{"compound": "CoNiAl2", "space_group": "Pmma", "system": "-1% biaxial strain in the (010) plane", "method": "PET-OMat-S (machine-learned potential)", "strain energy [meV/atom]": 1.351, "mean in-plane stress (negative in compression) [GPa]": -1.757}
{"compound": "Sr2ZrPt3Sb4 (strontium zirconium platinum antimonide)", "space_group": "P-4m2, tetragonal", "system": "biaxial ε∥ = +1.2%, (001) plane", "method": "DFT-PBEsol", "calculated band gap Eg [eV]": 0.0}